An O atom (bonded to 1 In, 2 Ga and 1 Zn; 2.90 Å from the defect) at an O vacancy holding one H (charge -1; as H on metal; the missing O was bonded to 3 In; nearest metals In at 1.7 Å, In at 2.1 Å, In at 2.3 Å, Ga at 3.0 Å and Zn at 3.1 Å) in In-Ga-Zn oxide (amorphous, 4:2:3 metal atomic ratio) was studied in HSE06 on r2SCAN geometries (remark: such values missed their lab check; a learned potential made the glass; it may ionize in a larger cell; metals trap two of the electrons, and in HSE06 such forms are almost never as stable as charge +1), where its ¹⁷O quadrupole coupling constant (C_Q) equals 3.28 MHz.
the gas-phase dissociative ionization e⁻ + BHEt → BH⁺ + C2H5 + 2 e⁻ was studied in PBE0-D3(BJ)//ωB97X-D3(BJ) (remark: not checked against measurements), where its thermochemical onset at 0 K equals 13.24 eV.
Within PBEsol (partly with r2SCAN force constants) + T-matrix and Boltzmann transport, Mn on Si's site in zinc-blende GeSi (space group F-43m) (ordered model, neutral, 3 unpaired electrons) (remark: the same calculation in r2SCAN missed its lab check; leaves out scattering by the defect's spin or reorientation; rough, as it's largely extrapolated to long waves; rough, as its electronic state depends on the k-points; the real, disordered material conducts heat much less well) is found to have a lattice part of the thermal conductivity at 300 K with 1 × 10²¹ defects per cm³ of 7.68 W m-1 K-1.
Within r2SCAN+rVV10//rev-vdW-DF2, the reaction Mo(OH)* → Mo* + OH* on Si-terminated hexagonal MoSi2(10-11) (remark: this method puts whole depositions too far uphill) is found to have a ΔrE for separately adsorbed species of 0.48 eV.
Within scalar-relativistic Hartree-Fock, the Mn + In system (two neutral atoms in free space) (lowest electronic state found, classical scattering, repulsive part of the potential, vs. center-of-mass energy) (remark: not checked against measurements) is found to have a cross section for momentum transfer at an energy of 100 eV of 4.60 Å², a cross section for momentum transfer at an energy of 300 eV of 2.74 Å², a cross section for momentum transfer at an energy of 1000 eV of 1.43 Å² and a cross section for momentum transfer at an energy of 3000 eV of 0.763 Å².
Within HSE06 on r2SCAN+rVV10 geometries, wurtzite GaN with Sc on 16.7% of the cation sites, with the dopants confined to every second basal plane (stress-free, Ga40Sc8N48 cell) (remark: this method missed its lab check) is found to have a theoretical energy band gap (counting any defect levels) of 3.51 eV.
Within HSE06 on r2SCAN+rVV10 geometries, a slab model of the tetragonal HfO2 (112) surface (P42/nmc, free-standing, 8 cation layers) (indexed to lattice parameters 3.6, 3.6 and 5.2 Å, peroxo groups on both faces, from 1 added O per 36 Å² cell on each) (remark: not checked against measurements) is found to have a surface energy σ (mean of both faces, relative to the crystal and free O2 at 0 K) of 1.45 J/m^2, a relative energy (references: bulk monoclinic P21/c and free O2, 0 K) of 566.8 meV per cation, an E_rel of the parent crystal (reference: bulk monoclinic P21/c) of 154.7 meV per cation, a ΔE per O added as peroxide (from bare film + O2, ΔE < 0 favourable) of -0.533 eV, an absolute electrostatic potential energy difference between the vacuum regions on either side of the slab of 1.13 eV and an ionization energy shift with respect to the bare film (referenced to the bulk band edge, average of both faces) of 1.93 eV.
Within r2SCAN-D4/SMD//B3LYP-D4, the aqueous cleavage of the Si-C bond of Si(OH)3-CH2Cl (a cluster model of a low-k film, as made or after a plasma) by F⁻ (extra explicit waters: 3, etchant: 1 M, mechanism: associative) (remark: this method missed its lab check) is found to have a ΔG(separated reactants → reactant complex) at 25 °C of -0.3 kJ/mol, a G(TS1) − G(separated reactants) for Si–F formation at 25 °C of 35.3 kJ/mol, a G_rel of the intermediate (adduct, 25 °C, separated reactants as reference) of 28.9 kJ/mol, a Gibbs energy of the Si–C cleavage/H-transfer transition state (TS2) at 25 °C measured from the reactants at infinite separation of 116.3 kJ/mol and a product-complex free energy at 25 °C, referenced to the free reactants of -80.4 kJ/mol.
Within scalar-relativistic r2SCAN, the Si + Ge system (two neutral atoms in free space) (lowest-energy electronic solution found, head-on encounter, energy as ECM) (remark: not checked against measurements) is found to have an apsis of the collision at 1000 eV of 0.4795 angstrom and an apsis of the collision at 3000 eV of 0.3184 angstrom.
The band of the antisymmetric C-H stretch of CH2 bonded to C and N (2 modes per cell) at the reacting site before the step O-H* + O-Hf(NEtMe)3* → (O)2Hf(NEtMe)2* + HNEtMe (earlier: Hf(NEtMe)4 binds at O-H and loses NEtMe as HNEtMe) on a-SiO2 with 4.1 surface OH sites per nm² (supercell cross-section 1.5 nm²) was studied in DFT (PBEsol) (remark: not checked against measurements; one small patch, and a learned potential made the glass; rough, from few k-points), where its integrated IR absorption intensity per cell, summed over both in-plane polarisations equals 31 km/mol.
fluorine incorporated in place of oxygen in an amorphous oxide of In, Ga and Zn in the atomic ratio 5:1:6 (on the site of a host O formerly bound to Zn (1.91 Å), Zn (1.93 Å), Zn (1.94 Å) and Zn (1.98 Å)) was studied in HSE06 hybrid DFT (remark: a learned potential made the glass; not checked against measurements; one site in one model), where its energy change on filling the oxygen vacancy from ½F2 (charge 0 before and +1 after, Fermi level at the conduction band edge, negative if favourable) equals -4.39 eV and its energy change on filling the oxygen vacancy from ½F2 (charge +2 before and +1 after, Fermi level at the conduction band edge, negative if favourable) equals -4.57 eV.
An unsupported nanowire of diameter 0.58 nm with its axis along [100], made of Si2 Ti1 (space group Fddd, #70) (axes chosen so that a < b < c, 9-atom Ti3Si6 repeat unit) was studied in r2SCAN meta-GGA, where its N_broken/N_bulk for bonds no longer than 3.06 Å in the ideal cut equals 40 % and its undercoordinated atom fraction (as cut, before relaxation) equals 100 %.
Within PBEsol + defect scattering theory, Co on Ti's site in Al3Ti (space group I4/mmm) (D022 structure) (remark: not checked against measurements; it's magnetic in only some functionals) is found to have an orientationally averaged specific residual resistivity (dilute limit) of 46.5 μΩ cm per at.%.
gaseous MoCp (name: (cyclopentadienyl)molybdenum) was studied in binary-encounter-Bethe (BEB) theory on Hartree-Fock orbitals with an ωB97M-V threshold (remark: not checked against measurements; Hartree-Fock's electronic state may differ from DFT's), where its kiz (Maxwellian, Te = 2 eV) equals 1.9e-15 m³/s, its kiz (Maxwellian, Te = 3 eV) equals 8.8e-15 m³/s, its kiz (Maxwellian, Te = 5 eV) equals 3.7e-14 m³/s and its kiz (Maxwellian, Te = 10 eV) equals 1.4e-13 m³/s.
Within harmonic transition-state theory on RPBE//rev-vdW-DF2, the loss of one Cl atom from adsorbed SiH2Cl to the Ni(111) surface, leaving SiH2* and Cl* is found to have a log10 kf(200 °C) in s⁻¹ of 7.1, a log10 kf(300 °C) in s⁻¹ of 8.0, a log10 kf(400 °C) in s⁻¹ of 8.6 and a log10 of the backward rate constant in site⁻¹ s⁻¹ at 300 °C and unit coverages of 8.6.
Within HSE06 on r2SCAN geometries, an O atom (bonded to 2 In and 1 Ga; to 3 In and 1 Ga without the defect; 2.32 Å from the defect) at an O vacancy (charge +2; the missing O was bonded to 1 In and 2 Ga; nearest metals Ga at 2.0 Å, Ga at 2.1 Å, In at 2.2 Å, Ga at 3.2 Å and In at 3.2 Å) in amorphous indium-gallium oxide (3:1 In:Ga) (remark: such values missed their lab check; a learned potential made the glass; the sign means little, as η is near 1) is found to have a ¹⁷O quadrupole coupling constant (C_Q) of 4.40 MHz.